Calculations on CH3C(N)CHO adsorbed on Cu(111) with optB88-vdW//rev-vdW-DF2 (remark: the same calculation in rev-vdW-DF2 missed its lab check) yield a ΔEf [CH4(g)/NH3(g)/H2O(g)/H2(g) reference] of 4.00 eV.
Calculations on CH3CH(CH2)NC(CH2)N on Ni/Si-terminated NiSi(111) with optB88-vdW//rev-vdW-DF2 (remark: the same calculation in rev-vdW-DF2 missed its lab check) yield a formation energy w.r.t. CH4(g) + NH3(g) + H2(g) of 3.44 eV.
With HSE, we obtain for near-interfacial oxygen vacancy in the Al2O3/GaN(0001) system (1.1 Å into the amorphous Al2O3 from interface 2, the N face, (000-1), of GaN against Al2O3, at a site bonded to 3 Al, Fermi level at the VBM of GaN, against O2 molecules) (remark: one site in one model; the defect moves or rebonds away from this site; not converged with the cell's size; not checked against measurements) a ΔHf (q = -2) of 13.74 eV.
Calculations on cyclo-CH2CH2CHCHCH adsorbed on the Al/Ir-terminated IrAl(110) surface with r2SCAN+rVV10//rev-vdW-DF2 (remark: the same calculation in rev-vdW-DF2 missed its lab check) yield a ΔEf [CH4(g)/H2(g) reference] of 4.39 eV.